Simulation summary

| compound | symmetry | case | method | remark | result |
|---|---|---|---|---|---|
| the gas-phase reaction TiCl3(OtBu) → TiCl2(OtBu) + Cl | - | - | ωB97M(2)//PBE0-D3(BJ) | - | bond dissociation enthalpy (BDE) at 298 K 395.9 kJ mol⁻¹ |
| gaseous YO(OH)⁻ | - | doublet, anion of: hydroxooxoyttrium | ωB97X-D3(BJ) | - | shortest Y–O bond length (central atom to ligand) 1.860 Å; longest Y(center)–O(ligand) distance 2.128 Å; angle between two Y–O bonds 115 degrees |
| baddeleyite (ZrO2) | - | Sb on the Zr site, charge +1, atom: O with 3 Zr at 2.10 to 2.18 Å and 1 Sb at 2.62 Å, 2.6 Å from the defect | HSE06 ΔSCF on r2SCAN geometries | such values missed their lab check | ΔE_B(O 1s) relative to the same site in the perfect lattice -0.31 eV; O 1s binding energy minus its site-averaged value in the defect-free lattice -0.06 eV |
| rutile TiO2 with 1 Al for Ti and 1 Ta for Ti in 8 formula units | - | lowest arrangement found, stress-free, space group Cm, the ideal rutile cell's axes a ≤ b, single domain at 0 K and fixed strain | LDA | the same calculation in r2SCAN+rVV10 missed its lab check; the cell is polar, so this may be a frozen ferroelectric's response; undoped rutile TiO2 comes out much too soft | minimum eigenvalue of the total (electronic + ionic) dielectric tensor 81.5; median eigenvalue of the static permittivity tensor ε_s 92.2; largest principal component of the total (electronic + ionic) static dielectric tensor 143 |
| atomic C adsorbed on Si/Ti-terminated C54-TiSi2(131) (axes a < b < c) | - | - | rev-vdW-DF2 | the surface itself rearranges | q_Bader(ads) -2.23 e; adsorption-induced work function change at a coverage of one adsorbate per 1.11 nm² 0.02 eV; highest harmonic vibrational frequency of the adsorbate 880 cm-1 |
| Zr(NMe2)4 adsorbed on chlorinated monoclinic HfO2(-111), with 2.3 terminal Cl and 6.9 bridging Cl per nm² | - | coverage 0.76 per nm², intact | r2SCAN+rVV10 | not checked against measurements | adsorption energy E_ads (negative = exothermic) -0.76 eV |
| N2 adsorbate on non-crystalline SiO2 with an areal density of 4.1 OH groups per nm² | - | coverage 0.69 per nm², intact | r2SCAN+rVV10 | this method missed its lab check; one small patch, and a learned potential made the glass; the surface is metastable, as it has a lower form | adsorption energy E_ads (negative = exothermic) -0.23 eV |
| the gas-phase dissociative electron attachment e⁻ + RuI2(CO)3 → RuI2(CO)2⁻ + CO | - | - | PBE0-D3(BJ)//ωB97X-D3(BJ) | not checked against measurements | reaction threshold energy from thermochemistry at 0 K -1.78 eV |
| amorphous indium gallium zinc oxide with an atomic ratio of In:Ga:Zn = 1:1:2 | - | O atom (bonded to 1 In, 1 Ga and 1 Zn; 1.58 Å from the defect) at interstitial H (charge +1; as a hydroxyl; nearest metals In at 2.5 Å, Zn at 2.5 Å, In at 2.7 Å, In at 2.7 Å and Zn at 2.7 Å) | LAK on r2SCAN geometries | such values missed their lab check; a learned potential made the glass | ¹⁷O C_Q -3.12 MHz |
| CH3C(ads) on Al3Ti(110) with Al termination | - | - | RPBE//rev-vdW-DF2 | the same calculation in rev-vdW-DF2 missed its lab check | energy of formation from CH4(g) and H2(g) 2.59 eV |
| clean tungsten (110) surface | - | HfCl4 adsorbed on a full inhibitor layer of ethanol (bound by EtOH → C2H5O* + ½ H2; 6.7 per nm²), 1.48 nm² cell, gas at 10 Pa | transition-state theory on rev-vdW-DF2//r2SCAN+rVV10 | not checked against measurements; with estimated vibrations | log₁₀ of the equilibrium fractional surface coverage of the undissociated molecule at 250 °C, reactions excluded -9.8 |
| bare Cu2O(111) surface | - | ordered monolayer of the thiol C12H23F3S (R-SH → RS* + H*, R = 12,12,12-trifluorododecyl, H* on a surface anion) | r2SCAN+rVV10 on rev-vdW-DF2 geometries | not checked against measurements; a non-stoichiometric surface may be more stable; a small difference, which magnifies errors; at one density or more, includes a rearrangement of the surface | ΔE per added molecule (2.15 → 3.23 molecules/nm², ΔE < 0 favorable) -2.0 eV |
| intermetallic Li2AgAl | F-43m, no. 216 | r2SCAN structure | HSE06 | - | ρλ at constant λ 8.86 ×10⁻¹⁶ Ω m² |
| the gas-phase reaction Zr(nBu)Cl3 → ZrHCl3 + C4H8 | - | C4H8: 1-butene | transition-state theory on PBE0-D3(BJ) | not checked against measurements; the saddle lies below the separated products | log10 k_uni (s⁻¹) in the high-pressure limit at 200 °C 0.1; log10 k_uni (s⁻¹) in the high-pressure limit at 300 °C 2.4; log10 k_uni (s⁻¹) in the high-pressure limit at 400 °C 3.9 |
| monoclinic (P21/c) Hf0.5Zr0.5O2 with Y on 6.25% of the cation sites and compensating vacancies on 1.56% of the O sites | - | clamped to the polar phase's (001) plane at 0% biaxial strain, in its own lowest orientation, one quasi-random Hf15Zr15Y2O63 cell | r2SCAN+rVV10 | - | effective coordination number of O 3.4; average bond distance of O to its bonded neighbors 2.134 Å |
| pristine NiSi(010) in the Pnma setting with b as the smallest lattice parameter | - | C atom (bonded to 3 H and In; one of 2 alike) of intact adsorbed InMe3, coverage 0.89 per nm² | r2SCAN ΔSCF on r2SCAN+rVV10 geometries | its lab check passed, but had no case like this; the thin slab distorts; the surface is metastable, as it has a lower form; partly dissociated, with a bond stretched by over 18%; at best metastable, as a reacted form is lower | E_B(C 1s) (E_F = 0, calibrated to one experimental line) 283.27 eV |
| the reaction Al(CH3CH(CH2)CH3)(dmap)* → Al(CH3CH(CH2)CH3)* + dmap* on Al-terminated θ-CuAl2(001) | - | dmap: 1-dimethylamino-2-propoxide | rev-vdW-DF2 | this method missed its lab check; DFT didn't follow the whole path | intrinsic activation energy of the surface step, from the adsorbed reactant 1.01 eV |
| asymmetric 93° grain boundary (-1 -1 0)/(4 0 1) in C49 ZrSi2 | - | - | LAK + Landauer transport | the same calculation in r2SCAN missed its lab check on pure metals' clean boundaries | specific resistance (resistance × area) 5.34 fΩ m²; mean electron reflection probability for incidence from the (-1 -1 0) grain 62.1 %; mean electron reflection probability for incidence from the (4 0 1) grain 62.9 %; Landauer–Büttiker conductance per unit area 0.1171 ×10¹⁵ S/m² |
| YAl3N4 (yttrium aluminum nitride) | Cm, no. 8 | W on the Y site, an ordered alloy | HSE06 | - | zero-phonon line for electron capture in charge state +3 2.11 eV; reorganisation energy λ for electron capture by a centre of charge +3 0.71 eV; ⟨ħω⟩ (e⁻ capture, initial q = +3) 97 meV; Huang–Rhys factor S (lower bound, electron capture, q = +3) 7.3; configuration-coordinate crossing-point barrier for electron capture by the +3 charge state 0.69 eV; emission maximum assuming radiative electron capture by a center of charge +3 1.40 eV |
| Si-doped t-ZrO2 (P42/nmc) with 6.25% cation substitution and 1.56% of O sites vacant, the vacancies left uncompensated | - | stress-free, one quasi-random Zr30Si2O63 cell | PBEsol | the same calculation in r2SCAN+rVV10 missed its lab check | mean static k value at fixed strain 42.1; smallest principal value of ε_r^S (static) 24.7; intermediate principal component of the static permittivity tensor (clamped) 44.9; maximum principal value of the clamped static dielectric tensor (constant strain) 56.6 |
| N_O in orthorhombic Hf0.5Zr0.5O2 between TiN(111) electrodes with 5.6 extra O per nm² | - | 1.5 Å from the electrode's outer plane at interface 1, at a site bonded to 2 Hf + 3 Ti, 6.3×10¹³ per cm² | HSE06 | one site in one model; run without spin; not checked against measurements | defect formation energy for electrons exchanged with the electrode Fermi level, with respect to N2 and O2 molecules 1.49 eV |
| dissociative electron attachment to gas-phase H2CS yielding CH2⁻ + S | - | - | B2GP-PLYP-D3(BJ)//ωB97X-D3(BJ) | not checked against measurements | reaction threshold energy from thermochemistry at 0 K 4.91 eV |
| product complex of the gas-phase reaction WF6 + Si(OH)(OSiH3)3 → W(OSi(OSiH3)3)F5 + HF | - | singlet; second reactant: a molecular model of a lone silanol; surface modeled: silica | ωB97X-D3(BJ) | - | distance between the W and F atoms whose bond is broken in the reaction 3.81 Å; Mayer bond order for the tungsten–fluorine bond that undergoes cleavage in the reaction 0.03; distance between the H and O atoms whose bond is broken in the reaction 2.82 Å; Mayer bond order for the hydrogen–oxygen bond that undergoes cleavage in the reaction 0.00; r(W–O) for the bond made in the reaction 1.81 Å; tungsten-oxygen bond order from Mayer analysis for the bond that the reaction forms 1.33 |
| tetragonal (P42/nmc) HfO2 with La on 12.5% of the cation sites and compensating vacancies on 3.12% of the O sites | - | clamped to the polar phase's (111) plane at +2% biaxial strain, in its own lowest orientation, one quasi-random Hf28La4O62 cell | r2SCAN+rVV10 | this method missed its lab check; the tetragonal cell is distorted, and is tetragonal only on average | mean static k value at fixed strain 25.8; clamped out-of-plane static dielectric constant, with the fourfold axis tilted about 55° from the normal 24.3; smallest principal value of ε_r^S (static) 24.0; intermediate principal component of the static permittivity tensor (clamped) 24.7; maximum principal value of the clamped static dielectric tensor (constant strain) 28.6 |